First-principles data

Formula & Space group & Theory & Result \\
\hline
SrY$_{2}$Au$_{2}$ & P4/mbm & DFT (r2SCAN) & L* (CIELAB colour) 81; CIE a* -1; b* 7; colour coordinate C* (CIELAB) 7 \\
IrCoTe4 & No. 10 & r2SCAN+rVV10 & electron occupation of the 5p subshell per tellurium atom 4.1; occupied Te 5p band center relative to the Fermi level -3.41 eV \\
Zr$_{2}$FeIr$_{3}$Si$_{4}$ & P$\bar{4}$m2 & DFT (r2SCAN) & volume 15 Å^3/atom \\
Ba2AgN & Cmcm & r2SCAN+rVV10 & volume-normalized absorption cross section of a small nanosphere in water (400–700 nm) 23 μm²/μm³; volume-normalized absorption cross section of a small nanosphere in water (700–1350 nm) 4.1 μm²/μm³ \\